Relaxed structures from a DFT study of these cases:
- MoCl5 adsorbed on a full inhibitor layer of (dimethylamino)dimethyl(3,3,3-trifluoropropyl)silane (bound by SiMe2(C2H4CF3)(NMe2) → SiC7H15NF3* + ½ H2; 2.0 per nm²) on bare Mo(110)
- the reaction [C7H15F3NSi]* + MoCl5 → Cl* + [C7H15F3NSi]MoCl4* at a full inhibitor layer of (dimethylamino)dimethyl(3,3,3-trifluoropropyl)silane (bound by SiMe2(C2H4CF3)(NMe2) → SiC7H15NF3* + ½ H2; 2.0 per nm²) on bare Mo(110)
- the reaction MoCl5 → MoCl4* + Cl* at a full inhibitor layer of (dimethylamino)dimethyl(3,3,3-trifluoropropyl)silane (bound by SiMe2(C2H4CF3)(NMe2) → SiC7H15NF3* + ½ H2; 2.0 per nm²) on bare Mo(110)
- MoCl5 adsorbed on a full inhibitor layer of (dimethylamino)dimethyl(3,3,3-trifluoropropyl)silane (bound by SiMe2(C2H4CF3)(NMe2) → SiC7H15NF3* + ½ H2; 2.0 per nm²), less one molecule per cell, on bare Mo(110)
- the reaction MoCl5 → MoCl4* + Cl* at a full inhibitor layer of (dimethylamino)dimethyl(3,3,3-trifluoropropyl)silane (bound by SiMe2(C2H4CF3)(NMe2) → SiC7H15NF3* + ½ H2; 2.0 per nm²), less one molecule per cell, on bare Mo(110)

They can include metastable forms and reference structures, such as a clean host or a free molecule. Learned potentials proposed many of the starting structures, and made any amorphous part.

A slab (C21Cl5F9H45Mo89N3Si3, net moment 2 μB), relaxed in r2SCAN+rVV10 with the first 44 atoms held:
175
Lattice="12.9631 0 0 -6.1003 11.8623 0 0 0 27.5" pbc="T T F"
Mo 6.482 0 6
Mo 9.15 0.539 6
Mo 11.819 1.078 6
Mo 1.525 1.618 6
Mo 4.194 2.157 6
Mo 6.863 2.696 6
Mo 9.532 3.235 6
Mo -0.762 3.774 6
Mo 1.906 4.314 6
Mo 4.575 4.853 6
Mo 7.244 5.392 6
Mo -3.05 5.931 6
Mo -0.381 6.47 6
Mo 2.288 7.01 6
Mo 4.957 7.549 6
Mo 7.625 8.088 6
Mo -2.669 8.627 6
Mo 0 9.166 6
Mo 2.669 9.706 6
Mo 5.338 10.245 6
Mo -4.957 10.784 6
Mo -2.288 11.323 6
Mo 0 0 8.223
Mo 2.669 0.539 8.223
Mo 5.338 1.078 8.223
Mo 8.007 1.618 8.223
Mo 10.676 2.157 8.223
Mo 0.381 2.696 8.223
Mo 3.05 3.235 8.223
Mo 5.719 3.774 8.223
Mo 8.388 4.314 8.223
Mo -1.906 4.853 8.223
Mo 0.763 5.392 8.223
Mo 3.431 5.931 8.223
Mo 6.1 6.47 8.223
Mo 8.769 7.01 8.223
Mo -1.525 7.549 8.223
Mo 1.144 8.088 8.223
Mo 3.813 8.627 8.223
Mo 6.482 9.166 8.223
Mo -3.813 9.706 8.223
Mo -1.144 10.245 8.223
Mo 1.525 10.784 8.223
Mo 4.194 11.323 8.223
Mo 1.543 1.601 10.439
Mo -3.053 5.942 10.437
Mo 9.139 0.532 10.471
Mo 11.831 1.086 10.475
Mo 4.191 2.158 10.45
Mo 6.862 2.701 10.454
Mo 9.546 3.239 10.467
Mo -0.743 3.78 10.466
Mo 1.904 4.306 10.47
Mo 4.589 4.85 10.453
Mo 7.27 5.398 10.462
Mo -0.397 6.479 10.459
Mo 2.268 6.993 10.474
Mo 4.952 7.548 10.467
Mo 7.609 8.085 10.459
Mo -2.678 8.616 10.467
Mo 0.028 9.167 10.464
Mo 2.671 9.699 10.458
Mo 5.325 10.257 10.453
Mo -4.969 10.78 10.457
Mo -2.276 11.319 10.454
Mo 0.375 11.859 10.467
Mo 2.664 0.534 12.587
Mo 5.353 1.078 12.627
Mo 8.002 1.644 12.573
Mo 10.682 2.121 12.638
Mo 0.353 2.713 12.625
Mo 3.035 3.22 12.568
Mo 5.709 3.776 12.567
Mo 8.377 4.315 12.587
Mo -1.841 4.831 12.568
Mo 3.421 5.92 12.599
Mo 6.042 6.487 12.614
Mo -1.53 7.564 12.593
Mo 1.129 8.097 12.58
Mo 3.809 8.62 12.582
Mo 6.478 9.119 12.648
Mo -3.874 9.678 12.565
Mo -1.199 10.268 12.588
Mo 4.187 11.335 12.585
Mo 6.867 11.835 12.597
Mo 0.813 5.4 12.727
Mo 8.782 7.022 12.691
Mo 1.519 10.845 12.727
C -1.113 3.259 14.346
H -1.74 4.221 14.491
C -1.407 11.8 14.453
H 5.748 6.855 14.645
C 5.968 7.97 14.552
H -1.508 10.667 14.578
H 11.179 2.5 14.826
H 3.094 5.798 14.847
H 6.549 10.875 14.807
H 3.747 0.269 14.93
H 2.873 4.001 14.957
H 9.065 4.899 14.964
N 1.071 5.156 15.045
H 5.063 8.38 15.032
N 8.694 6.989 15.051
H -4.033 9.98 15.054
N 1.392 10.997 15.085
H 7.413 2.258 15.224
H -2.22 6.597 15.224
H 2.041 9.007 15.19
H 9.001 0.628 15.329
C 2.513 4.971 15.318
H 7.361 5.336 15.253
H 1.396 7.197 15.325
H -2.624 8.318 15.306
H 0.27 9.201 15.27
H 3.488 10.818 15.279
H 5.629 3.684 15.465
C 8.392 5.601 15.489
H -0.302 6.726 15.457
H 0.871 0.097 15.56
C -2.942 7.321 15.617
C 1.226 9.616 15.596
Si 6.105 0.155 15.688
H 1.896 2.014 15.719
Si 0.088 3.761 15.719
C 0.715 6.439 15.704
Si 7.416 8.115 15.732
C 7.199 11.018 15.697
C 2.686 11.472 15.65
C -4.795 9.848 15.844
C 6.745 1.887 16.012
H 4.614 2.466 16.209
C 5.617 2.905 16.24
H 2.737 5.057 16.39
C 1.258 2.514 16.451
F 11.56 0.443 16.605
H 8.557 5.477 16.561
H -2.936 7.256 16.713
H 1.294 9.586 16.688
H 2.691 11.401 16.745
H -1.49 5.321 16.835
H 0.837 6.371 16.786
H -4.244 9.936 16.789
C 6.239 11.214 16.833
H 7.357 1.803 16.918
H 10.224 3.146 16.929
H 0.693 1.765 17.006
F 5.402 10.172 16.977
C -0.963 4.413 17.135
H 1.881 3.038 17.183
Cl 3.621 7.648 17.277
H -1.087 10.408 17.255
C -0.596 11.38 17.332
H 6.498 6.61 17.507
C 7.08 7.531 17.469
C 5.727 3.592 17.575
H 4.776 0.226 17.74
C 10.983 3.409 17.674
F 4.85 4.606 17.672
F 6.958 4.114 17.774
H -0.279 4.711 17.939
H 11.45 2.478 18.002
H 8.012 7.358 18.017
H 6.515 8.287 18.015
F 6.851 11.408 18.012
H 0.21 11.283 18.065
F 5.491 2.746 18.59
F 9.606 5.117 18.585
C 10.238 3.947 18.872
Cl -0.001 7.975 18.857
Cl 2 5.349 18.975
Mo 2.257 7.746 19.119
Cl 2.508 10.119 19.144
F 9.294 3.085 19.285
F -1.913 4.193 19.905
Cl 3.154 7.551 21.159

A slab (C21Cl5F9H45Mo89N3Si3, net moment 2 μB), relaxed in r2SCAN+rVV10 with the first 44 atoms held:
175
Lattice="12.9631 0 0 -6.1003 11.8623 0 0 0 27.5" pbc="T T F"
Mo 6.482 0 6
Mo 9.15 0.539 6
Mo 11.819 1.078 6
Mo 1.525 1.618 6
Mo 4.194 2.157 6
Mo 6.863 2.696 6
Mo 9.532 3.235 6
Mo -0.762 3.774 6
Mo 1.906 4.314 6
Mo 4.575 4.853 6
Mo 7.244 5.392 6
Mo -3.05 5.931 6
Mo -0.381 6.47 6
Mo 2.288 7.01 6
Mo 4.957 7.549 6
Mo 7.625 8.088 6
Mo -2.669 8.627 6
Mo 0 9.166 6
Mo 2.669 9.706 6
Mo 5.338 10.245 6
Mo -4.957 10.784 6
Mo -2.288 11.323 6
Mo 0 0 8.223
Mo 2.669 0.539 8.223
Mo 5.338 1.078 8.223
Mo 8.007 1.618 8.223
Mo 10.676 2.157 8.223
Mo 0.381 2.696 8.223
Mo 3.05 3.235 8.223
Mo 5.719 3.774 8.223
Mo 8.388 4.314 8.223
Mo -1.906 4.853 8.223
Mo 0.763 5.392 8.223
Mo 3.431 5.931 8.223
Mo 6.1 6.47 8.223
Mo 8.769 7.01 8.223
Mo -1.525 7.549 8.223
Mo 1.144 8.088 8.223
Mo 3.813 8.627 8.223
Mo 6.482 9.166 8.223
Mo -3.813 9.706 8.223
Mo -1.144 10.245 8.223
Mo 1.525 10.784 8.223
Mo 4.194 11.323 8.223
Mo 1.546 1.599 10.437
Mo -3.056 5.944 10.433
Mo 9.139 0.533 10.469
Mo 11.828 1.086 10.47
Mo 4.191 2.155 10.45
Mo 6.862 2.699 10.454
Mo 9.543 3.242 10.465
Mo -0.742 3.779 10.46
Mo 1.906 4.307 10.468
Mo 4.589 4.85 10.452
Mo 7.267 5.398 10.461
Mo -0.394 6.478 10.455
Mo 2.27 6.993 10.472
Mo 4.957 7.552 10.473
Mo 7.61 8.091 10.461
Mo -2.677 8.615 10.465
Mo 0.026 9.165 10.463
Mo 2.674 9.703 10.461
Mo 5.329 10.262 10.458
Mo -4.972 10.778 10.462
Mo -2.28 11.317 10.46
Mo 0.373 11.857 10.468
Mo -1.831 4.834 12.55
Mo 2.653 0.523 12.596
Mo 5.348 1.075 12.632
Mo 8.001 1.637 12.574
Mo 10.679 2.123 12.636
Mo 0.36 2.703 12.615
Mo 3.042 3.219 12.563
Mo 5.703 3.771 12.566
Mo 8.37 4.306 12.589
Mo 3.424 5.922 12.6
Mo 6.04 6.492 12.61
Mo -1.529 7.563 12.593
Mo 1.126 8.093 12.578
Mo 3.806 8.628 12.574
Mo -3.887 9.668 12.586
Mo -1.203 10.26 12.589
Mo 4.205 11.339 12.6
Mo 6.859 11.839 12.593
Mo 0.826 5.403 12.728
Mo 8.799 7.005 12.678
Mo 6.489 9.129 12.686
Mo 1.524 10.85 12.724
C -1.113 3.301 14.305
H -1.674 4.298 14.47
C -1.429 11.785 14.45
H 5.727 6.841 14.642
C 6.026 7.94 14.568
H -1.543 10.651 14.574
H 11.135 2.582 14.777
H 3.731 0.255 14.937
H 9.034 4.717 14.857
H 3.083 5.827 14.891
H 2.91 4.03 14.96
N 8.72 6.817 15.025
N 1.077 5.134 15.056
H 5.152 8.392 15.065
H -4.215 10.08 15.122
N 1.39 10.99 15.078
H 7.344 2.272 15.236
H 7.34 5.202 15.191
H -2.219 6.337 15.212
H 2.049 9.001 15.174
H 8.973 0.644 15.321
C 2.521 4.979 15.342
H 1.288 7.197 15.283
H -2.546 8.078 15.265
H 0.278 9.191 15.262
H 3.49 10.843 15.306
C 8.385 5.427 15.411
H 1.985 2.009 15.452
H -0.363 6.622 15.547
H 5.533 3.655 15.582
C -2.906 7.098 15.591
C 1.235 9.607 15.585
Si 6.086 0.132 15.683
Si 0.132 3.69 15.675
C 0.686 6.402 15.72
Si 7.488 7.966 15.73
C 2.671 11.489 15.654
C 6.704 1.864 16.029
C -4.648 9.62 16.023
H -5.824 11.458 16.015
C 1.312 2.375 16.229
H 4.573 2.397 16.333
C 5.569 2.853 16.331
H 2.731 5.041 16.418
H 8.57 5.246 16.474
H 0.718 1.533 16.577
F 11.22 1.34 16.674
H -2.905 7.054 16.689
H -3.81 9.44 16.705
H 1.305 9.574 16.677
C 7.327 10.607 16.673
H 2.659 11.439 16.75
H 0.89 6.363 16.791
H 7.347 1.762 16.909
F 9.658 2.828 16.881
H -1.691 4.865 16.895
H 6.348 10.171 16.899
H 1.888 2.743 17.085
C -0.844 4.241 17.195
H -1.092 10.369 17.246
Cl 3.67 7.685 17.265
C -0.588 11.334 17.327
H 6.46 6.428 17.415
C 7.066 7.333 17.433
C 10.643 2.191 17.574
C 5.728 3.498 17.683
H 4.799 0.176 17.764
F 6.964 4.029 17.848
H -0.18 4.884 17.781
F -3.898 11.728 17.83
F 4.846 4.497 17.856
H 7.967 7.132 18.02
H 6.493 8.082 17.982
C -5.099 11.122 17.982
H 0.236 11.219 18.038
C -1.336 3.158 18.163
F 0.174 0.159 18.549
F 10.047 1.429 18.491
H -0.51 2.571 18.567
F 5.551 2.617 18.681
Cl 0.061 8.024 18.892
F -4.92 10.131 18.873
H -1.839 3.623 19.014
Cl 2.024 5.379 18.985
Mo 2.321 7.778 19.123
Cl 2.605 10.141 19.149
Cl 3.233 7.562 21.156

A slab (C21F9H45Mo88N3Si3), relaxed in r2SCAN+rVV10 with the first 44 atoms held:
169
Lattice="12.9631 0 0 -6.1003 11.8623 0 0 0 27.5" pbc="T T F"
Mo 6.482 0 6
Mo 9.15 0.539 6
Mo 11.819 1.078 6
Mo 1.525 1.618 6
Mo 4.194 2.157 6
Mo 6.863 2.696 6
Mo 9.532 3.235 6
Mo -0.762 3.774 6
Mo 1.906 4.314 6
Mo 4.575 4.853 6
Mo 7.244 5.392 6
Mo -3.05 5.931 6
Mo -0.381 6.47 6
Mo 2.288 7.01 6
Mo 4.957 7.549 6
Mo 7.625 8.088 6
Mo -2.669 8.627 6
Mo 0 9.166 6
Mo 2.669 9.706 6
Mo 5.338 10.245 6
Mo -4.957 10.784 6
Mo -2.288 11.323 6
Mo 0 0 8.223
Mo 2.669 0.539 8.223
Mo 5.338 1.078 8.223
Mo 8.007 1.618 8.223
Mo 10.676 2.157 8.223
Mo 0.381 2.696 8.223
Mo 3.05 3.235 8.223
Mo 5.719 3.774 8.223
Mo 8.388 4.314 8.223
Mo -1.906 4.853 8.223
Mo 0.763 5.392 8.223
Mo 3.431 5.931 8.223
Mo 6.1 6.47 8.223
Mo 8.769 7.01 8.223
Mo -1.525 7.549 8.223
Mo 1.144 8.088 8.223
Mo 3.813 8.627 8.223
Mo 6.482 9.166 8.223
Mo -3.813 9.706 8.223
Mo -1.144 10.245 8.223
Mo 1.525 10.784 8.223
Mo 4.194 11.323 8.223
Mo 1.544 1.6 10.439
Mo 4.191 2.152 10.449
Mo 6.859 2.692 10.448
Mo 4.584 4.846 10.443
Mo -3.057 5.948 10.438
Mo 9.141 0.533 10.468
Mo 11.825 1.091 10.468
Mo 9.543 3.245 10.468
Mo -0.742 3.781 10.463
Mo 1.905 4.303 10.464
Mo 7.268 5.392 10.455
Mo -0.393 6.472 10.458
Mo 2.267 6.997 10.467
Mo 4.956 7.555 10.459
Mo 7.614 8.086 10.462
Mo -2.674 8.614 10.466
Mo 0.021 9.168 10.461
Mo 2.672 9.705 10.463
Mo 5.331 10.255 10.46
Mo -4.971 10.78 10.455
Mo -2.281 11.319 10.46
Mo 0.375 11.854 10.471
Mo 2.647 0.52 12.591
Mo 5.346 1.075 12.645
Mo 7.999 1.633 12.567
Mo 10.677 2.126 12.647
Mo 0.356 2.724 12.618
Mo 3.045 3.222 12.573
Mo 5.683 3.765 12.567
Mo 8.364 4.301 12.578
Mo -1.839 4.849 12.563
Mo 3.41 5.908 12.572
Mo 6.028 6.483 12.583
Mo -1.531 7.561 12.596
Mo 1.131 8.092 12.566
Mo 3.812 8.618 12.591
Mo -3.886 9.663 12.583
Mo -1.203 10.255 12.6
Mo 4.209 11.346 12.592
Mo 6.852 11.843 12.593
Mo 8.781 7.014 12.7
Mo 6.488 9.148 12.67
Mo 1.53 10.844 12.736
Mo 0.843 5.412 12.759
C -1.13 3.328 14.338
H -1.715 4.316 14.491
H 5.59 6.859 14.548
C 5.867 7.975 14.506
C -1.425 11.779 14.476
H -1.549 10.643 14.581
H 11.119 2.587 14.779
H 3.72 0.254 14.93
H 8.882 4.695 14.958
H 4.965 8.395 14.991
H 7.167 5.156 15.139
N 8.538 6.785 15.099
H 2.925 4.228 15.209
N 1.022 5.193 15.176
H 2.974 6.001 15.215
N 1.397 11.025 15.186
H 7.173 2.333 15.337
H 1.076 7.264 15.312
H 2.129 9.061 15.297
H -4.295 10.009 15.305
H 8.905 0.75 15.362
H 2.043 2.113 15.409
H -2.426 6.278 15.386
H -2.725 8.019 15.421
H 0.364 9.197 15.397
H 3.499 10.991 15.405
C 8.183 5.393 15.458
H -0.537 6.597 15.513
C 2.437 5.12 15.601
Si 6.049 0.129 15.724
Si 0.121 3.692 15.677
C -3.117 7.049 15.732
Si 7.284 7.949 15.714
C 1.305 9.65 15.715
C 2.647 11.6 15.734
H 5.33 3.633 15.774
C 0.51 6.449 15.758
C 6.584 1.88 16.14
H 7.026 11.425 16.081
C 1.32 2.364 16.186
C -4.821 9.556 16.154
H 0.746 1.462 16.392
H 4.416 2.279 16.394
C 5.384 2.787 16.468
H 8.276 5.216 16.536
F 11.146 1.351 16.708
H 2.525 5.127 16.696
H 0.652 6.485 16.847
H -3.18 7.002 16.83
H 1.372 9.63 16.811
C 7.157 10.573 16.751
H 2.632 11.607 16.834
H -4.058 9.307 16.899
H 6.155 10.168 16.923
H 7.245 1.811 17.01
F 9.644 2.879 17.037
H 1.842 2.644 17.107
H -1.599 4.875 17.053
H 6.056 6.38 17.227
C -0.776 4.19 17.283
H -1.056 10.275 17.254
C 6.655 7.283 17.355
C -0.656 11.286 17.357
C 10.64 2.192 17.644
H 4.631 0.052 17.731
H 6.014 8.027 17.835
C 5.453 3.345 17.86
H -0.057 4.781 17.862
F -4.113 11.655 18.015
F 6.596 4.025 18.09
F 4.434 4.204 18.105
H 7.457 7.055 18.063
C -5.328 11.07 18.085
H 0.119 11.275 18.129
C -1.281 3.099 18.231
F 12.895 0.12 18.625
F 10.063 1.415 18.58
H -0.469 2.457 18.575
F 5.382 2.383 18.803
F 7.74 10.069 18.986
H -1.739 3.545 19.118

A slab (C21F9H45Mo88N3Si3), relaxed in r2SCAN+rVV10 with the first 44 atoms held:
169
Lattice="12.9631 0 0 -6.1003 11.8623 0 0 0 27.5" pbc="T T F"
Mo 6.482 0 6
Mo 9.15 0.539 6
Mo 11.819 1.078 6
Mo 1.525 1.618 6
Mo 4.194 2.157 6
Mo 6.863 2.696 6
Mo 9.532 3.235 6
Mo -0.762 3.774 6
Mo 1.906 4.314 6
Mo 4.575 4.853 6
Mo 7.244 5.392 6
Mo -3.05 5.931 6
Mo -0.381 6.47 6
Mo 2.288 7.01 6
Mo 4.957 7.549 6
Mo 7.625 8.088 6
Mo -2.669 8.627 6
Mo 0 9.166 6
Mo 2.669 9.706 6
Mo 5.338 10.245 6
Mo -4.957 10.784 6
Mo -2.288 11.323 6
Mo 0 0 8.223
Mo 2.669 0.539 8.223
Mo 5.338 1.078 8.223
Mo 8.007 1.618 8.223
Mo 10.676 2.157 8.223
Mo 0.381 2.696 8.223
Mo 3.05 3.235 8.223
Mo 5.719 3.774 8.223
Mo 8.388 4.314 8.223
Mo -1.906 4.853 8.223
Mo 0.763 5.392 8.223
Mo 3.431 5.931 8.223
Mo 6.1 6.47 8.223
Mo 8.769 7.01 8.223
Mo -1.525 7.549 8.223
Mo 1.144 8.088 8.223
Mo 3.813 8.627 8.223
Mo 6.482 9.166 8.223
Mo -3.813 9.706 8.223
Mo -1.144 10.245 8.223
Mo 1.525 10.784 8.223
Mo 4.194 11.323 8.223
Mo 1.546 1.603 10.431
Mo 4.194 2.157 10.446
Mo 4.58 4.848 10.449
Mo -3.053 5.945 10.448
Mo -4.968 10.78 10.444
Mo 9.141 0.533 10.47
Mo 11.824 1.09 10.463
Mo 6.86 2.694 10.453
Mo 9.544 3.243 10.474
Mo -0.746 3.786 10.468
Mo 1.905 4.306 10.464
Mo 7.273 5.39 10.456
Mo -0.393 6.473 10.467
Mo 2.265 7.002 10.475
Mo 4.95 7.551 10.451
Mo 7.614 8.077 10.463
Mo -2.673 8.61 10.468
Mo 0.02 9.171 10.463
Mo 2.663 9.706 10.454
Mo 5.324 10.243 10.453
Mo -2.278 11.323 10.46
Mo 0.376 11.86 10.471
Mo 2.644 0.524 12.568
Mo 7.999 1.633 12.577
Mo 0.354 2.727 12.599
Mo 3.046 3.223 12.578
Mo 5.691 3.768 12.581
Mo 8.371 4.311 12.576
Mo -1.852 4.844 12.59
Mo 3.396 5.885 12.578
Mo 6.038 6.468 12.58
Mo -1.537 7.559 12.596
Mo 1.138 8.096 12.569
Mo 3.842 8.599 12.609
Mo 6.481 9.164 12.622
Mo -3.88 9.68 12.567
Mo -1.205 10.266 12.597
Mo 4.201 11.348 12.578
Mo 6.853 11.845 12.574
Mo 5.354 1.07 12.65
Mo 10.685 2.121 12.652
Mo 8.749 7.052 12.737
Mo 1.542 10.83 12.731
Mo 0.829 5.421 12.777
C -1.068 3.224 14.369
C 5.668 8.025 14.399
H 5.551 6.883 14.51
C -1.37 11.788 14.498
H -1.647 4.196 14.564
H -1.517 10.656 14.591
H 11.227 2.464 14.85
H 4.691 8.352 14.836
H 3.785 0.275 14.957
H 2.584 2.554 15.143
N 0.906 5.231 15.184
N 8.41 7.155 15.193
H 1.905 8.858 15.206
N 1.391 10.901 15.183
H 7.407 2.235 15.33
H 2.989 4.799 15.27
H 9.021 5.134 15.271
H 0.169 9.189 15.342
H -4.588 10.251 15.332
H 12.88 -0.001 15.399
H 9.041 0.476 15.426
H 7.271 5.366 15.351
H 2.565 6.508 15.434
H 0.248 7.218 15.378
H -1.01 6.013 15.534
H -2.486 7.038 15.5
H -3.098 8.68 15.488
H 3.456 10.649 15.465
Si 0.315 3.566 15.601
H 5.566 3.594 15.563
H 5.573 10.623 15.551
Si 6.122 0.104 15.73
C 2.266 5.49 15.707
C 8.228 5.768 15.689
Si 7.006 8.203 15.697
C 1.158 9.523 15.66
C 0.02 6.24 15.794
C -3.315 7.666 15.821
C 2.67 11.344 15.781
H 1.491 1.407 15.892
C 1.793 2.456 15.893
C 6.488 10.999 16.016
C 6.749 1.835 16.11
C 7.612 9.953 16.06
H 4.59 2.307 16.225
C 5.564 2.797 16.318
H 2.297 5.399 16.802
H 8.276 5.722 16.783
H 1.238 9.45 16.752
H 2.203 2.69 16.883
H 10.399 3.316 16.932
H 0.129 6.27 16.886
H -3.379 7.637 16.92
H 2.625 11.339 16.88
H 7.346 1.768 17.026
H -4.865 9.956 17.043
H -2.125 5.013 17.067
F 11.247 0.648 17.217
H 5.879 6.546 17.195
C -0.449 3.631 17.338
C 6.326 7.534 17.308
H -1.08 10.349 17.299
C -0.6 11.327 17.385
C 6.096 11.55 17.352
C -1.917 4.018 17.466
C 5.558 3.45 17.668
H 5.545 8.211 17.663
H 4.752 0.161 17.771
H -0.312 2.631 17.758
F 4.522 4.318 17.787
F 6.682 4.15 17.914
F 0.267 0.257 18.008
H 0.169 4.29 17.96
H 7.079 7.473 18.099
H 0.187 11.257 18.14
F 5.581 10.616 18.177
F 5.429 2.556 18.67
C 10.574 4.042 18.895
F 9.273 4.396 18.977
F 10.696 2.845 19.497
F -1.696 4.931 19.639

A slab (C21Cl5F9H45Mo89N3Si3), relaxed in r2SCAN+rVV10 with the first 44 atoms held:
175
Lattice="12.9631 0 0 -6.1003 11.8623 0 0 0 27.5" pbc="T T F"
Mo 6.482 0 6
Mo 9.15 0.539 6
Mo 11.819 1.078 6
Mo 1.525 1.618 6
Mo 4.194 2.157 6
Mo 6.863 2.696 6
Mo 9.532 3.235 6
Mo -0.762 3.774 6
Mo 1.906 4.314 6
Mo 4.575 4.853 6
Mo 7.244 5.392 6
Mo -3.05 5.931 6
Mo -0.381 6.47 6
Mo 2.288 7.01 6
Mo 4.957 7.549 6
Mo 7.625 8.088 6
Mo -2.669 8.627 6
Mo 0 9.166 6
Mo 2.669 9.706 6
Mo 5.338 10.245 6
Mo -4.957 10.784 6
Mo -2.288 11.323 6
Mo 0 0 8.223
Mo 2.669 0.539 8.223
Mo 5.338 1.078 8.223
Mo 8.007 1.618 8.223
Mo 10.676 2.157 8.223
Mo 0.381 2.696 8.223
Mo 3.05 3.235 8.223
Mo 5.719 3.774 8.223
Mo 8.388 4.314 8.223
Mo -1.906 4.853 8.223
Mo 0.763 5.392 8.223
Mo 3.431 5.931 8.223
Mo 6.1 6.47 8.223
Mo 8.769 7.01 8.223
Mo -1.525 7.549 8.223
Mo 1.144 8.088 8.223
Mo 3.813 8.627 8.223
Mo 6.482 9.166 8.223
Mo -3.813 9.706 8.223
Mo -1.144 10.245 8.223
Mo 1.525 10.784 8.223
Mo 4.194 11.323 8.223
Mo 1.534 1.601 10.418
Mo -0.752 3.782 10.447
Mo 4.594 4.845 10.447
Mo -3.054 5.957 10.443
Mo 4.979 7.526 10.446
Mo 5.326 10.252 10.431
Mo -4.948 10.803 10.449
Mo 0.366 11.858 10.443
Mo 9.12 0.559 10.452
Mo 11.832 1.094 10.464
Mo 4.177 2.146 10.454
Mo 6.86 2.706 10.467
Mo 9.543 3.25 10.476
Mo 1.894 4.294 10.451
Mo 7.283 5.428 10.492
Mo -0.376 6.466 10.455
Mo 2.292 7 10.473
Mo 7.609 8.09 10.479
Mo -2.673 8.607 10.476
Mo 0.014 9.155 10.472
Mo 2.673 9.725 10.465
Mo -2.274 11.319 10.462
Mo 3.361 5.851 12.536
Mo 6.556 9.197 12.538
Mo 2.661 0.526 12.636
Mo 7.919 1.544 12.605
Mo 10.674 2.193 12.618
Mo 0.322 2.737 12.597
Mo 3.031 3.219 12.572
Mo 5.696 3.753 12.56
Mo 8.425 4.364 12.612
Mo -1.813 4.91 12.552
Mo -1.539 7.528 12.608
Mo 1.078 8.045 12.618
Mo -3.765 9.717 12.55
Mo -1.223 10.304 12.637
Mo 4.263 11.371 12.602
Mo 0.071 0.028 12.654
Mo 5.36 1.086 12.657
Mo 6.074 6.429 12.655
Mo 3.845 8.645 12.71
Mo 1.586 10.811 12.681
Mo 0.879 5.426 12.799
Mo 8.794 7.004 12.9
C -1.096 3.355 14.306
C 7.098 7.834 14.299
H -1.676 4.343 14.44
C 4.437 0.161 14.493
Cl 4.232 6.904 14.525
H 6.321 8.645 14.488
Cl 8.761 2.746 14.558
H 6.54 6.913 14.62
Mo 3.271 10.125 14.59
H 3.332 0.332 14.692
H 11.155 2.62 14.745
Cl 0.923 9.432 14.744
H -1.564 10.917 14.712
H 2.593 3.204 14.943
Cl 5.444 11.43 14.856
H -1.37 6.921 15.101
H 4.849 3.058 15.213
H 3.37 4.785 15.244
H -2.004 8.574 15.238
N 1.249 4.806 15.323
N -3.451 7.043 15.326
H -4.725 10.412 15.315
C 2.548 4.137 15.53
H 10.121 5.04 15.514
H 6.529 2.872 15.574
C -2.113 7.555 15.615
H 1.337 1.474 15.682
H 8.391 5.282 15.658
Si -0.006 3.598 15.782
H 2.016 6.73 15.76
Si 8.114 8.029 15.836
C 9.361 5.703 15.917
C 5.535 2.706 15.996
C 1.261 6.045 16.141
H 0.298 6.543 16.091
H 2.417 11.809 16.105
Si 5.163 0.862 16.154
C -4.431 9.821 16.195
H -3.352 9.961 16.291
C 0.647 1.962 16.371
H -0.22 1.302 16.464
H 7.921 1.511 16.65
H 2.683 3.857 16.584
H -1.886 7.547 16.692
C 7.856 0.445 16.846
Cl 3.76 9.264 16.818
N 0.397 11.838 16.777
H 5.256 4.644 16.944
H 6.814 6.264 16.941
H 9.454 5.737 17.007
H 2.943 1.281 17.207
H 10.107 3.299 17.181
C 5.345 3.592 17.233
H -1.289 5.261 17.187
H 1.496 5.833 17.191
C 7.184 7.244 17.244
C -0.891 4.254 17.315
H -0.76 10.14 17.282
C 3.822 0.685 17.441
H 1.096 2.052 17.362
H 6.747 10.192 17.405
C -5.146 10.412 17.421
H -5.046 11.496 17.408
H 6.309 7.857 17.482
H 0.983 9.935 17.46
F 7.669 3.796 17.63
C 0.162 10.646 17.582
H -2.602 11.514 17.552
H 8.286 0.25 17.833
H 4.441 3.338 17.791
C 10.979 3.323 17.84
H 11.332 2.294 17.941
H -0.108 4.339 18.079
C 6.474 3.529 18.222
H 7.764 7.11 18.159
H 4.203 1 18.416
F -3.503 9.156 18.641
H 0.081 10.89 18.65
F 6.589 2.322 18.804
C -4.598 9.954 18.768
C 10.49 3.724 19.209
F 6.321 4.432 19.205
F 9.974 4.974 19.223
F 7.469 9.262 19.491
F -4.216 10.997 19.532
F 9.533 2.894 19.656
F -1.476 3.708 20.118
